r²SCAN predicts that BaBe₂O₈P₂ (P-3) has a mass per unit volume of 3.48 g/cc, an E_hull (compound itself excluded from the hull) of -59 meV per atom and a cohesive energy of 5.94 eV per atom. When BaBe2O8P2 (minjiangite, P6/mmm) is measured, the density is 3.49 g/cm³ (single crystal, calculated from X-ray cell). r²SCAN gives CuScSi (P-6m2) a mass per unit volume of 4.85 g/cc, an E_hull (compound itself excluded from the hull) of 41 meV per atom, a cohesive energy of 4.85 eV per atom and a density of states at the Fermi energy of 0.22 per eV per atom. Measurements on CuScSi (TiNiSi type, Pnma) find a density of 4.81 g/cm³ (X-ray density, X-ray diffraction). r²SCAN+U predicts that BaCo₂O₄ (Cmc2₁) has a mass per unit volume of 5.01 g/cc. r²SCAN+rVV10 gives CaNi₂Th₂ (P6₃/mmc) a mass per unit volume of 7.40 g/cc, an E_hull (compound itself excluded from the hull) of 181 meV per atom, a cohesive energy of 5.07 eV per atom and a density of states at the Fermi energy of 0.95 per eV per atom. GGA-PBE gives MoN₂Ta (P6₃/mmc) a mass per unit volume of 12.03 g/cc, an E_hull (compound itself excluded from the hull) of 31 meV per atom, a cohesive energy of 7.00 eV per atom and a density of states at the Fermi energy of 0.29 per eV per atom. r²SCAN predicts that BrClO₇Si₄ (C2/m) has a mass per unit volume of 1.88 g/cc, an E_hull (compound itself excluded from the hull) of 32 meV per atom and a cohesive energy of 5.80 eV per atom. r²SCAN predicts that Fe₃Li₈N₆ (Cc) has a mass per unit volume of 3.10 g/cc, a cohesive energy of 3.76 eV per atom and a density of states at the Fermi energy of 0.057 per eV per atom. r²SCAN gives CeIrLi (Pnma) a mass per unit volume of 9.70 g/cc, a cohesive energy of 4.77 eV per atom and a density of states at the Fermi energy of 1.19 per eV per atom. r²SCAN+rVV10 gives BaBiClO₂ (P4/mmm) a mass per unit volume of 6.58 g/cc, an E_hull (compound itself excluded from the hull) of 142 meV per atom and a cohesive energy of 4.52 eV per atom. r²SCAN gives FeKLiS₂ (Cm) a mass per unit volume of 2.72 g/cc, an E_hull (compound itself excluded from the hull) of 8 meV per atom and a cohesive energy of 3.77 eV per atom. r²SCAN gives Sm2Au2Cd (P4/mbm) a mass per unit volume of 10.98 g/cc, an E_hull (compound itself excluded from the hull) of 2 meV per atom and a density of states at the Fermi energy of 0.75 per eV per atom. r²SCAN gives Li₂O₂Zn (P3₂21) a mass per unit volume of 3.99 g/cc, an E_hull (compound itself excluded from the hull) of 65 meV per atom and a cohesive energy of 3.86 eV per atom. r²SCAN gives LaNaO₆Tc₂ (R32) a mass per unit volume of 6.31 g/cc, an E_hull (compound itself excluded from the hull) of -28 meV per atom and a cohesive energy of 5.75 eV per atom. r²SCAN+rVV10 predicts that CsF₅Tl₄ (I4) has a mass per unit volume of 7.80 g/cc, an E_hull (compound itself excluded from the hull) of 51 meV per atom and a cohesive energy of 3.49 eV per atom. GGA-PBE gives Cl₁₂Li₂Mn₃V₂ (C2/m) a mass per unit volume of 2.81 g/cc, an E_hull (compound itself excluded from the hull) of 49 meV per atom and a cohesive energy of 3.52 eV per atom. r²SCAN gives AuGdSi (P-6m2) a mass per unit volume of 9.96 g/cc, an E_hull (compound itself excluded from the hull) of 12 meV per atom, a cohesive energy of 4.91 eV per atom and a density of states at the Fermi energy of 0.44 per eV per atom. r²SCAN gives anhydrous calcium sulfate (P4₂nm) a mass per unit volume of 2.35 g/cc, an E_hull (compound itself excluded from the hull) of 218 meV per atom and a cohesive energy of 4.91 eV per atom. In the lab, CaSO4 (Cmcm) shows a cohesive energy of 2887.8 kJ/mol (298 K, standard enthalpy of atomisation). In the lab, CaSO4 (anhydrite, Cmcm) shows a density of 2.98 g/cm³ (from specific gravity). r²SCAN+rVV10 gives Ca₂F₆Hg (R-3m) a mass per unit volume of 5.12 g/cc, an E_hull (compound itself excluded from the hull) of 89 meV per atom and a cohesive energy of 4.49 eV per atom. r²SCAN predicts that H₂InRb (I4/m) has a mass per unit volume of 2.90 g/cc, an E_hull (compound itself excluded from the hull) of 58 meV per atom and a cohesive energy of 2.14 eV per atom. GGA-PBE predicts that B₄V₃W (Pmm2) has a mass per unit volume of 8.35 g/cc, an E_hull (compound itself excluded from the hull) of -3 meV per atom, a cohesive energy of 6.96 eV per atom and a density of states at the Fermi energy of 0.40 per eV per atom. r²SCAN gives AsCa₂F (I-42d) a mass per unit volume of 3.29 g/cc and a cohesive energy of 4.18 eV per atom. r²SCAN+rVV10 predicts that rubidium nickel tribromide (P6₃/mmc) has a mass per unit volume of 4.67 g/cc, an E_hull (compound itself excluded from the hull) of 22 meV per atom and a cohesive energy of 3.25 eV per atom. GGA-PBE gives AuLiO₂ (C2/m) a mass per unit volume of 8.28 g/cc, an E_hull (compound itself excluded from the hull) of 78 meV per atom and a cohesive energy of 3.56 eV per atom. r²SCAN+U gives F₆MgNa₂Ni (Pc) a mass per unit volume of 3.51 g/cc and an E_hull (compound itself excluded from the hull) of 14 meV per atom. r²SCAN gives Be₅Co₃Ni₂ (P4/mmm) a mass per unit volume of 6.59 g/cc, an E_hull (compound itself excluded from the hull) of 5 meV per atom, a cohesive energy of 4.56 eV per atom and a density of states at the Fermi energy of 0.47 per eV per atom. r²SCAN gives F₂Hg₂O (C2/m) a mass per unit volume of 9.53 g/cc and a cohesive energy of 2.23 eV per atom. r²SCAN+rVV10 gives CaHgSn (P6₃/mmc) a mass per unit volume of 7.44 g/cc, a cohesive energy of 2.69 eV per atom and a density of states at the Fermi energy of 0.214 per eV per atom. r²SCAN gives Ba₃O₇Pb₂ (I4/mmm) a mass per unit volume of 7.68 g/cc and a cohesive energy of 4.72 eV per atom. r²SCAN+rVV10 gives InAlN2 (Pmc21) a mass per unit volume of 5.56 g/cc, an E_hull (compound itself excluded from the hull) of 36 meV per atom and a cohesive energy of 4.87 eV per atom. r²SCAN gives FeK₂Se₄Ti (P2/c) a mass per unit volume of 4.28 g/cc and a cohesive energy of 3.74 eV per atom. GGA-PBE gives ordered Ta₀.₅Nb₀.₅Bi (P4mm) a mass per unit volume of 11.23 g/cc, an E_hull (compound itself excluded from the hull) of 59 meV per atom, a cohesive energy of 4.99 eV per atom and a density of states at the Fermi energy of 0.90 per eV per atom. r²SCAN gives cubic Laves phase Fe₂Np a mass per unit volume of 12.27 g/cc, an E_hull (compound itself excluded from the hull) of 16 meV per atom, a cohesive energy of 4.55 eV per atom and a density of states at the Fermi energy of 1.40 per eV per atom.